Simulation summary

When orthorhombic Ca3MnN4 [#62] is calculated with r²SCAN, the maximum phonon frequency is 848 cm^-1.